First-principles data

GFN1-xTB (tight binding) predicts that a sheet of C (+2% uniaxial strain in its plane, at right angles to a shortest lattice vector) has an energy relative to the unstrained cell of 11.00 meV/atom and a uniaxial stress, positive in tension of 6.689 N/m.
r2SCAN+D3(BJ) predicts that orthorhombic bismuth iridium niobium sulfide BiIr2NbS8 (Pmn21, No. 31) (under biaxial strain of +2% in the (001) plane, other dimensions fixed) has an energy relative to the unstrained cell of 10.79 meV/atom and a mean in-plane stress, positive in tension of 4.028 GPa.
PET-OMAD-S (machine-learned potential) gives cubic scandium cobalt germanide Sc4Co7Ge6 (Im-3m, No. 229) (-0.8% [111] uniaxial strain) an energy relative to the unstrained cell of 0.688 meV/atom and a uniaxial stress, positive in tension of -2.024 GPa.
SevenNet-l3i5 (machine-learned potential) predicts that rhombohedral scandium indium gallium oxide Sc2InGaO6 (R3, No. 146) (-1.2% biaxial strain parallel to (0001)) has an energy relative to the unstrained cell of 3.436 meV/atom and a mean in-plane stress, positive in tension of -3.912 GPa.
PET-MAD-S 1.6 (machine-learned potential) predicts that PdPtGeSi (Pm) (-3% biaxial strain in the (100) plane) has an energy relative to the unstrained cell of 18.77 meV/atom and a mean in-plane stress, positive in tension of -6.517 GPa.
PET-OMAD-S (machine-learned potential) gives monoclinic Ni3Sn2Bi2 intermetallic (C2/m, No. 12) (+3% biaxial strain parallel to (001)) an energy relative to the unstrained cell of 11.37 meV/atom and a mean in-plane stress, positive in tension of 3.078 GPa.
r²SCAN predicts that BaCaF4 (P4/mmm) (+1% biaxial strain in the (001) plane) has an energy relative to the unstrained cell of 0.827 meV/atom and a mean in-plane stress, positive in tension of 1.206 GPa.
MACE-MPA-0 (machine-learned potential) gives rhombohedral AgCrSeTe (R3m, No. 160) (+3% biaxial strain parallel to (0001)) an energy relative to the unstrained cell of 10.54 meV/atom and a mean in-plane stress, positive in tension of 2.014 GPa.
PBE+D3(BJ) predicts that γ-InSe (+0.8% [11-20] uniaxial strain) has an energy relative to the unstrained cell of 0.305 meV/atom and a uniaxial stress, positive in tension of 0.414 GPa.
PET-OMAD-S (machine-learned potential) predicts that trigonal copper indium oxide CuInO2 (P3m1, No. 156) (under uniaxial strain of +3% in the [0001] direction, other dimensions fixed) has an energy relative to the unstrained cell of 4.231 meV/atom and a uniaxial stress, positive in tension of 3.184 GPa.
GFN1-xTB (tight binding) predicts that GaAl2P3 (Cc) (+1.2% biaxial strain in the (010) plane) has an energy relative to the unstrained cell of 2.707 meV/atom and a mean in-plane stress, positive in tension of 1.658 GPa.
EAM (force field) gives orthorhombic Co3Ni3Cu2 intermetallic (Pmm2, No. 25) (-1% biaxial strain parallel to (100)) an energy relative to the unstrained cell of 2.260 meV/atom and a mean in-plane stress, positive in tension of -3.271 GPa.
GGA-PBE predicts that monoclinic Sn2GeSi (Pm, No. 6) (-1% [001] uniaxial strain) has an energy relative to the unstrained cell of 0.993 meV/atom and a uniaxial stress, positive in tension of -1.011 GPa.
GGA-PBE gives orthorhombic TaNbAsP (Pmm2, No. 25) (+1.5% biaxial strain parallel to (001)) an energy relative to the unstrained cell of 7.880 meV/atom and a mean in-plane stress, positive in tension of 5.120 GPa.
MACE-MPA-0 (machine-learned potential) predicts that a sheet of Bi2ScIn3Sb2Te12 (+3% biaxial strain in its plane) has an energy relative to the unstrained cell of 10.44 meV/atom and a mean in-plane stress, positive in tension of 1.494 N/m.
SevenNet-0 (machine-learned potential) predicts that TiTaC2 (R-3m) (+1% biaxial strain in the (0001) plane, other dimensions held) has an energy relative to the unstrained cell of 3.968 meV/atom and a mean in-plane stress, positive in tension of 5.791 GPa.
PBE+D3(BJ) gives monoclinic Hf4SSe6Te (Pm, No. 6) (+2.4% biaxial strain parallel to (001)) an energy relative to the unstrained cell of 10.23 meV/atom and a mean in-plane stress, positive in tension of 2.681 GPa.
DFT-LDA predicts that hexagonal tungsten sulfide WS2 (P63/mmc, No. 194) (-2.4% biaxial strain parallel to (0001)) has an energy relative to the unstrained cell of 20.57 meV/atom and a mean in-plane stress, positive in tension of -8.265 GPa.
PET-OMAD-S (machine-learned potential) predicts that trigonal LaAgOS (P3m1, No. 156) (under uniaxial strain of +3.6% in the [1-100] direction, other dimensions fixed) has an energy relative to the unstrained cell of 10.72 meV/atom and a uniaxial stress, positive in tension of 3.847 GPa.
PET-OMAD-S (machine-learned potential) gives cubic palladium selenide PdSe2 (Pa-3, No. 205) (+0.75% biaxial strain parallel to (110)) an energy relative to the unstrained cell of 0.523 meV/atom and a mean in-plane stress, positive in tension of 0.630 GPa.
MACE-MPA-0 (machine-learned potential) predicts that TiCr3Al2C2 (P3m1) (+1% uniaxial strain along [11-20]) has an energy relative to the unstrained cell of 0.929 meV/atom and a uniaxial stress, positive in tension of 2.527 GPa.
rigid-ion Morse (force field) predicts that rutile GeO2 (P42/mnm, No. 136) (+2% [100] uniaxial strain) has an energy relative to the unstrained cell of 3.833 meV/atom and a uniaxial stress, positive in tension of 6.510 GPa.
PET-OMAD-S (machine-learned potential) gives monoclinic FeTeS (P21/c, No. 14) (-1% [010] uniaxial strain) an energy relative to the unstrained cell of 1.079 meV/atom and a uniaxial stress, positive in tension of -2.105 GPa.
CHGNet 0.3.0 (machine-learned potential) predicts that monoclinic zirconium titanium platinum silicide Zr2TiPtSi4 (Pm, No. 6) (+1% biaxial strain parallel to (100)) has an energy relative to the unstrained cell of 0.924 meV/atom and a mean in-plane stress, positive in tension of 0.860 GPa.